V3Mo2Ru (P4/mmm) | DFT-PBEsol (remark: without LO-TO splitting) | ω_max(Γ) 312 cm^-1
NbV2Pd3 (P4/mmm) | MACE-MPA-0 (machine-learned potential) (remark: without LO-TO splitting) | ω_max(Γ) 233 cm^-1
SnSi6C (P3m1, trigonal), at a pressure of 5 GPa | DFT-HSE06 (remark: without LO-TO splitting) | ω_max(Γ) 640 cm^-1
BaSnS3 (C2/m, monoclinic) | HSEsol (remark: without LO-TO splitting) | ω_max(Γ) 361 cm^-1
RbMgH2F (P4/mmm, tetragonal), under uniaxial strain of +1.5% in the [110] direction | PBEsol+D4 (remark: without LO-TO splitting) | ω_max(Γ) 1085 cm^-1
La2ScAg (P4mm, tetragonal) | DFT-PBEsol (remark: without LO-TO splitting) | ω_max(Γ) 158 cm^-1
Mg3STe2 (Imm2, orthorhombic) | DFT-r2SCAN (remark: without LO-TO splitting) | ω_max(Γ) 326 cm^-1
Al3P2As (P-4m2, tetragonal) | GFN1-xTB (tight binding) (remark: without LO-TO splitting) | ω_max(Γ) 425 cm^-1
Ru2AlP (P4/mmm) | rev-vdW-DF2 (remark: without LO-TO splitting) | ω_max(Γ) 438 cm^-1
ZrFe4Au (F-43m, cubic), (001) biaxial strain, ε = -1.5% | DFT-r2SCAN (remark: without LO-TO splitting) | ω_max(Γ) 367 cm^-1
Sc3HfSn2N2 (P3m1, trigonal) | MACE-MPA-0 (machine-learned potential) (remark: without LO-TO splitting) | ω_max(Γ) 427 cm^-1
MgCdInBi (Pmmm, orthorhombic), under uniaxial strain of -0.8% in the [001] direction | DFT-r2SCAN (remark: without LO-TO splitting) | ω_max(Γ) 169 cm^-1
CuAgS4O10 (P-1), on the lattice of CuAgSe4O10 | r²SCAN+D3(BJ) (remark: without LO-TO splitting) | ω_max(Γ) 1081 cm^-1
Ag2ZrCl6 (R-3), -2% biaxial strain in the (0001) plane | r²SCAN+D3(BJ) (remark: without LO-TO splitting) | ω_max(Γ) 330 cm^-1
CaCoMnGe2 (I-4m2, tetragonal), (001) biaxial strain, ε = +1.5% | PET-OMat-S (machine-learned potential) (remark: without LO-TO splitting) | ω_max(Γ) 274 cm^-1
Fe3PtNi2 (Cmmm, orthorhombic) | EAM (force field) (remark: without LO-TO splitting) | ω_max(Γ) 285 cm^-1